First-principles data

Formula, Space group, Method, Result
Cs₂Pa₃ReO₁₂, R3̄m, r2SCAN, formation energy -3.03 eV/atom
RbYCdCl6, P-31c, r2SCAN+rVV10, volume 31.5 Å³/atom
PbTmInCl6, P-31c, r2SCAN+rVV10 shifted to the HSE06 gap, refractive index at 589 nm (across c) 1.98; refractive index at 589 nm (along c) 1.93
Ag2SnSbSe4, I4/mmm, r2SCAN+rVV10, volume 23.1 Å³/atom
Ba₆Zn₂Al, Immm, r2SCAN, magnetic moment 0.06 μB/atom
MgAl₂Si₆O₁₆, P1, r2SCAN, mean Bader basin volume (Mg) 5.6 Å³; mean Bader basin volume (Al) 3.5 Å³; mean Bader basin volume (Si) 2.8 Å³; mean Bader basin volume (O) 19.1 Å³
CoRuSi, Pnma, r2SCAN, volume 12.0 Å³/atom
Cs₃BiF, P2₁/c, r2SCAN+rVV10, "electrons per atom (filled shells, F 2p) 5.8; band centre from the valence band top (filled shells, F 2p) -5.19 eV"
SrPd₃Cu₂, P6/mmm, r2SCAN, reflectance (450 nm) 58 %; reflectance (550 nm) 58 %; reflectance (633 nm) 60 %; reflectance (650 nm) 60 %
LiAcSi, P6₃/mmc, r2SCAN, field gradient Vzz (Si) 0.88 ×10²¹ V/m²; field gradient's asymmetry (Si) 0.00
Na2Pd3O4, Immm, r2SCAN, distance to the next valence band 0.73 eV
Sr2Pt6SiAs, R-3m, r2SCAN, field gradient Vzz (As) 0.95 ×10²¹ V/m²; field gradient's asymmetry (As) 0.00; quadrupole coupling size (As) 7.13 MHz; highest NQR line (As) 3.56 MHz